Simulation summary

According to r2SCAN+rVV10, AlBa3Sb3 in Cmce, No. 64 has a formation energy from the elements of -1.14 eV/atom.

At the derived from HSE06, and from the study of self-trapping (r2SCAN, with the carrier's self-interaction removed), with any spin-orbit correction level, GeO6Te2 in P21/c, No. 14 shows a theoretical band gap (including any spin-orbit correction) minus the self-trapped hole level depth of 3.53 eV.

At the RPBE level, the (11-20) surface of VFe3Al2 in P-3m1 (slab: large) shows a RPBE adsorption energy of O of -1.36 eV.

According to r2SCAN, harmonic, N2NbY in P63/mmc, No. 194 has a lowest zone-centre optical mode frequency calculated with r2SCAN (negative if imaginary) of 116 cm^-1, a r2SCAN maximum zone-center phonon frequency without the nonanalytic correction of 672 cm^-1, an ω_min at cell-doubling q-points (r2SCAN, negative if imaginary) of 70 cm^-1, a softest unstable phonon frequency calculated with the r2SCAN functional (negative, or 0 if there is none) of 0 cm^-1, a highest r2SCAN phonon frequency of 672 cm^-1 and an average phonon frequency ⟨ω⟩ calculated with r2SCAN of 373 cm^-1.

According to DFT-r2SCAN, the (001) surface of Ta5Ni in C2/m (no spin) has a workfunction of 4.08 eV.

According to RPBE, the (001) facet of AsTe3Y3 in P21/m, No. 11 (remark: on (001), O next to Y, H to Te and Y) has a dissociative adsorption barrier of gas-phase H2O (RPBE) of 0.35 eV, a RPBE activation energy for H2O* dissociation of 0.96 eV, a H2O dissociation TS energy (RPBE) of 0.348 eV and a final-state energy EFS for H2O dissociation (adjacent fragments, RPBE) of 0.18 eV.

According to r2SCAN+rVV10, SbSe4Te in P-1, No. 2 has a fraction of the Wulff shape covered by the predominant {hkl} family of 45 %, a flatness of the Wulff construction of 1.54 and a particle sphericity from the Wulff construction of 0.84.

At the DFT-r2SCAN level, the (10-11) facet of GeTeZr2 in P63/mmc, No. 194 shows a surface energy γ of 1.23 J m-2.

At the DFT-r2SCAN level, La2O in P-3m1 shows a V/N of 25.4 A^3/atom.

At the r2SCAN+rVV10 level, NV8 in P42/mnm, No. 136 shows a net spin moment of 0.00 μB per atom.

At the r2SCAN+U level, CrGe2O6 in P42/mnm, No. 136 (remark: the magnetic order is undecided) shows a net spin moment of 0.00 μB per atom.

At the DFT-r2SCAN level, Bi16Gd15LuO48 in R3, No. 146 shows a V/N of 15.8 A^3/atom.

At the r2SCAN+U level, Mg3NiO4 in Pm-3m, No. 221 shows a density of 4.38 g/cm^3 and a formation energy ΔEcp relative to the most competing phases of -5 meV per atom.

At the DFT-r2SCAN level, the (11-2) facet of ordered Ta0.5Nb2.5C2 in C2/m, No. 12 shows a workfunction of 3.88 eV.

At the DFT-r2SCAN level, La2O9SiTi2 in P21/c, No. 14 shows a bulk modulus B of 136 GPa.

At the DFT-r2SCAN level, the (110) facet of AsRhZr in F-43m, No. 216 shows a surface energy γ of 1.81 J m-2.

According to RPA on RPBE's orbitals, for r2SCAN's lowest face, fluorite-type AuGa2 has a RPA surface energy of 1.00 J m-2.

In the lab, DyKO2 (R-3m) shows a density of 5.95 g/cm³ (α-NaFeO2 type, powder, directly measured, not X-ray density). According to optB86b-vdW, DyKO2 in R-3m, No. 166 has a density of 6.09 g/cm^3 and a formation energy ΔEcp relative to the most competing phases of -162 meV per atom.

At the r2SCAN+rVV10 level, In16Nb15O48W in P1, No. 1 shows a density of 5.19 g/cm^3, a formation energy ΔEcp relative to the most competing phases of 102 meV per atom and an atomisation energy per atom of 5.88 eV/atom.

At the DFT-r2SCAN level, the (10-12) facet of LaRh3 in P63/mmc, No. 194 shows a surface energy γ of 1.72 J m-2.

At the DFT-r2SCAN level, ScTi3N4 in R-3m shows a formation energy from the elements of -2.00 eV/atom.

According to r2SCAN+rVV10, a neutral Ge vacancy in Bi2Ge3Te6 in R3m (Ge-rich) has a formation energy of -0.16 eV.

At the DFT-r2SCAN level, CuLaSe3Sr in Pnma, No. 62 shows a bulk modulus B of 56 GPa.

At the DFT-HSE06 level, CaBeO2 in I-42d shows a theoretical lowest direct bandgap of 6.74 eV.